First-principles data

r2SCAN+rVV10 run on MgO, (100) face, against: CdTe finished: semi-local DFT ionization potential (IP) = 5.46 eV, EA (semi-local DFT) = -0.31 eV [measured: ionisation energy = 6.7 eV (rock-salt, (100) face); MgO (Fm-3m): electron affinity = 0.85 eV]
r2SCAN run on Zn2GaO2N (space group Cmc21), (010) surface, against: GaN finished: semi-local DFT ionization potential (IP) = 6.03 eV, EA (semi-local DFT) = 4.62 eV
r2SCAN+rVV10 run on Cu₂CdSnSeS₃ (space group Cm), (221) face finished: semi-local DFT ionization potential (IP) = 5.40 eV, EA (semi-local DFT) = 5.04 eV
r2SCAN+rVV10 run on ThHOCl (space group P-3m1), (0001) face finished: semi-local DFT ionization potential (IP) = 7.29 eV, EA (semi-local DFT) = 3.73 eV
r2SCAN+rVV10 run on Ca₃PbS₄ (space group R-3m), (0001) face finished: semi-local DFT ionization potential (IP) = 4.23 eV, EA (semi-local DFT) = 1.78 eV
r2SCAN+rVV10 run on ilmenite NaBiO3 (space group R-3), (0001) surface, atoms: as cut finished: semi-local DFT ionization potential (IP) = 5.14 eV, EA (semi-local DFT) = 3.41 eV
r2SCAN+rVV10 run on CdZn₄O₅ (space group I-4), (312) face finished: semi-local DFT ionization potential (IP) = 6.02 eV, EA (semi-local DFT) = 5.28 eV
r2SCAN+rVV10 run on Li₃AsO₄ (space group Pmn2₁), (010) face, atoms: as cut finished: semi-local DFT ionization potential (IP) = 6.38 eV, EA (semi-local DFT) = 1.16 eV
r2SCAN+rVV10 run on Mg₂CdS₃ (space group Fdd2), (010) face, atoms: as cut finished: semi-local DFT ionization potential (IP) = 5.65 eV, EA (semi-local DFT) = 2.58 eV
r2SCAN+rVV10 run on BaSn₂Br₆ (space group P2₁/c), (101) face finished: semi-local DFT ionization potential (IP) = 6.43 eV, EA (semi-local DFT) = 3.13 eV
r2SCAN run on Na₃Ca₂BiO₆ (space group Fddd), (010) face finished: semi-local DFT ionization potential (IP) = 5.18 eV, EA (semi-local DFT) = 2.88 eV
r2SCAN+rVV10 run on ilmenite-type ZnSnO3 (space group R-3), (0001) surface finished: semi-local DFT ionization potential (IP) = 7.04 eV, EA (semi-local DFT) = 4.86 eV
r2SCAN+rVV10 run on Bi₂O₂Se (space group I4/mmm), (001) face, against: CdTe (remark: about 1.2 eV less on a face of like energy) finished: semi-local DFT ionization potential (IP) = 5.66 eV, EA (semi-local DFT) = 4.79 eV [measured: Bi2O2Se (I4/mmm): ionisation energy = 5.1 eV (n-type, valence band level)]
r2SCAN+rVV10 run on Mg₄Te₃Se (space group P-4m2), (100) face, atoms: as cut finished: semi-local DFT ionization potential (IP) = 5.23 eV, EA (semi-local DFT) = 2.39 eV
r2SCAN+rVV10 run on Ca₃Ti₂O₇ (space group I4/mmm), (110) face (remark: about 1.2 eV less on a face of like energy; the crystal distorts in a learned potential) finished: semi-local DFT ionization potential (IP) = 6.24 eV, EA (semi-local DFT) = 3.93 eV
r2SCAN+D3 run on ZnGaPS (space group R3m), (11-20) face finished: semi-local DFT ionization potential (IP) = 5.75 eV, EA (semi-local DFT) = 3.47 eV